Simulation summary

We ran a mean-field microkinetic model on rev-vdW-DF2 (worse than guessing on published processes) on thermal ALD of HfSi on Si-terminated HfSi(210) (axes b < c < a) from Hf(CH3)2Cp2, then SiH3Cl (doses: 10 Pa for 2 s then 100 Pa for 10 s, with 5 s purges) (remark: this model missed its lab check; the model has no sink for the precursor's carbon, so any that stays limits growth; no growth of HfSi, with solid SiC favoured; that may be false, as this functional puts deposition too far uphill) and found that its net number of Hf atoms deposited per unit area per cycle at 100 °C is 0.00 atoms/nm², its net number of Si atoms deposited per unit area per cycle at 100 °C is 0.00 atoms/nm², its net number of Hf atoms deposited per unit area per cycle at 200 °C is 0.00 atoms/nm², its net number of Si atoms deposited per unit area per cycle at 200 °C is 0.00 atoms/nm², its net number of Hf atoms deposited per unit area per cycle at 300 °C is 0.00 atoms/nm² and its net number of Si atoms deposited per unit area per cycle at 300 °C is 0.00 atoms/nm².
When thermal ALD of HfN on Hf/N-terminated HfN(100) from HfCpCl3, then N2H4 (doses: 10 Pa for 2 s then 100 Pa for 10 s, with 5 s purges) is calculated with a mean-field microkinetic model on rev-vdW-DF2 (worse than guessing on published processes) (remark: this model missed its lab check; the model lacks some of a nitride's states, so a lack of growth may be false; growth from the precursor alone may be false; the model has no sink for the precursor's carbon, so any that stays limits growth; saturation is unsure, as dense layers rebuild the surface; no growth of HfN; that may be false, as this functional puts deposition too far uphill), the net number of Hf atoms deposited per unit area per cycle at 400 °C is 0.091 atoms/nm² and the net number of N atoms deposited per unit area per cycle at 400 °C is 0.12 atoms/nm².